Crystal, Space group, Case, Functional, Remark, Result
Rh(111) clean surface, -, "reaction AlCl3 → AlCl2* + Cl* (dissociative adsorption), 0.99 nm² cell", RPBE//r2SCAN+rVV10, r2SCAN+rVV10 missed its lab check on barriers; its electronic state is in doubt; r2SCAN+rVV10's magnetism here may be an artefact, activation barrier (from the adsorbed state) 0.16 eV; transition-state energy (relative to the separated reactants) -0.74 eV; reverse barrier 0.11 eV
wurtzite GaN, No. 186, "molybdenum replacing gallium (Mo_{Ga}), net spin 0 μB at charge +3 and 1 μB at charge +2", DFT (r2SCAN), "such barriers missed their lab check, and real ones can be far lower", Marcus capture barrier (electron capture at charge +3) 0.82 eV; classical capture barrier from the configuration-coordinate curves (hole capture at charge +2) 0.00 eV; Marcus capture barrier (hole capture at charge +2) 0.00 eV
the reactant complex of the gas-phase reaction Al(CH3CH(CH3)O)(CH3)2 + Si(NH2)4 → Al(NHSi(NH2)3)(CH3CH(CH3)O)(CH3) + CH4, -, singlet; second reactant: a molecular model of an amino group; surface modeled: silicon nitride, ωB97M-V//ωB97X-D3(BJ), not checked against measurements, enthalpy at 298 K relative to the separated reactants -116.7 kJ/mol
the gas-phase dissociative ionization e⁻ + TeBr4 → TeBr3 + Br⁺ + 2 e⁻, -, -, r2SCAN-D4//ωB97X-D3(BJ), not checked against measurements, thermochemical threshold energy at 0 K 13.66 eV
fcc Ir, No. 225, "molybdenum–vacancy pair (Mo_{Ir}–V_{Ir}), in the lowest form on its migration path", RPBE, a rival form or path lies close; the same calculation in PBEsol missed its lab check, relaxation volume -4.6 Å³
shorted MIM capacitor with a wurtzite Al0.67Sc0.33N(0001) dielectric and Al(111) electrodes, -, "16 cation planes thick, ordered alloy with zigzag chains of the rarer cation, fcc Al strained to fit the film, abrupt single-domain model", RPBE on r2SCAN+rVV10 geometries, the same calculation in r2SCAN+rVV10 missed its lab check; an electrode reconstructed; includes any change in the interface's bonding, change in the electron barrier on polarization switching (pointing away from the electrode minus toward it) -0.18 eV
an adlayer of atomic N on Si-terminated C49-TiSi2(021) (axes a < c < b), -, 1.36 nm² cell, rev-vdW-DF2, "the surface itself rearranges; at best metastable in rev-vdW-DF2; may be far too high, as forms that rebuild the surface were set aside", work function (16.2 per nm²) 5.22 eV; mean Bader charge per adsorbate (16.2 per nm²) -1.97 e
lone iron atom on a free-standing one-layer 1H-MoS2 membrane with a small pore of two neighbouring missing S columns, -, -, rev-vdW-DF2 on r2SCAN+rVV10 geometries, not checked against measurements; assumes that the spin changes freely; leaving the opening costs more, barrier to pass through the sheet from where it lands 1.50 eV